Crystal; Space group; System; Theory; Remark; Activation energy of diffusion at a fixed vacancy concentration [eV]
Nb2N; P-31m; Au migration by the vacancy mechanism, on Nb's site, paired with a vacancy of Nb; PBEsol on r2SCAN geometries; the same calculation in r2SCAN missed its lab check; 2.93
intermetallic RhAl; Pm-3m; vacancy-assisted scandium migration, occupying the Rh lattice site, associated with a missing Rh atom; PBEsol on r2SCAN geometries; "the same calculation in r2SCAN missed its lab check; may not be converged with the cell's size; an upper bound"; 3.49
MoC (molybdenum carbide); P-6m2; vacancy-assisted magnesium migration, occupying the Mo lattice site, associated with a missing Mo atom; RPBE on r2SCAN geometries; the same calculation in r2SCAN missed its lab check; 2.35
Ti2N; P42/mnm; Pd migration by the vacancy mechanism, on Ti's site, paired with a vacancy of Ti; RPBE on r2SCAN geometries; the same calculation in r2SCAN missed its lab check; 1.64
TaN (tantalum nitride); P-6m2; vacancy-assisted platinum migration, occupying the N lattice site, associated with a missing N atom; RPBE on r2SCAN geometries; "the same calculation in r2SCAN missed its lab check; an upper bound"; 2.91
intermetallic PtAl₂; Fm-3m; vacancy-assisted gallium migration, occupying the Al lattice site, associated with a missing Al atom; PBEsol on r2SCAN geometries; the same calculation in r2SCAN missed its lab check; 0.90
VN (vanadium nitride); P-6m2; vacancy-assisted gallium migration, occupying the N lattice site, associated with a missing N atom; optB86b-vdW on r2SCAN geometries; "the same calculation in r2SCAN missed its lab check; a structure wasn't relaxed in its final electronic state; an upper bound"; 2.69
TaSi₂ (tantalum silicide); P6₂22; vacancy-assisted iridium migration, occupying the Ta lattice site, associated with a missing Ta atom; RPBE on r2SCAN geometries; "the same calculation in r2SCAN missed its lab check; an upper bound; a lower path may be missing"; 5.19
Mo2C; Pbcn; Li migration by the vacancy mechanism, on Mo's site, paired with a vacancy of Mo, axes a < c < b; PBEsol on r2SCAN geometries; the same calculation in r2SCAN missed its lab check; 2.70
intermetallic IrAl; Pm-3m; vacancy-assisted lithium migration, occupying the Ir lattice site, associated with a missing Ir atom; PBEsol on r2SCAN geometries; "the same calculation in r2SCAN missed its lab check; may not be converged with the cell's size; an upper bound"; 4.73
Ti₂AlC (titanium aluminum carbide); P6₃/mmc; vacancy-assisted niobium migration, occupying the Al lattice site, associated with a missing Al atom; PBEsol on r2SCAN geometries; "the same calculation in r2SCAN missed its lab check; an upper bound"; 0.57
NbB₂ (niobium boride); P6/mmm; vacancy-assisted tantalum migration, occupying the Nb lattice site, associated with a missing Nb atom; RPBE on r2SCAN geometries; the same calculation in r2SCAN missed its lab check; 6.04
Ta₂AlC (tantalum aluminum carbide); P6₃/mmc; vacancy-assisted tin migration, occupying the Al lattice site, associated with a missing Al atom; r²SCAN; this method missed its lab check; 0.33
V₂AlC (vanadium aluminum carbide); P6₃/mmc; vacancy-assisted magnesium migration, occupying the Al lattice site, associated with a missing Al atom; r²SCAN; this method missed its lab check; 0.96
intermetallic ScAl; Pm-3m; vacancy-assisted rhenium migration, begun from Re on an Sc site and an Sc vacancy, lowest pair configuration with Re relocated to an Al site; PBEsol on r2SCAN geometries; the same calculation in r2SCAN missed its lab check; 1.21
WC; P-6m2; Pd migration by the vacancy mechanism, on C's site, paired with a vacancy of C; optB86b-vdW on r2SCAN geometries; "the same calculation in r2SCAN missed its lab check; an upper bound"; 2.84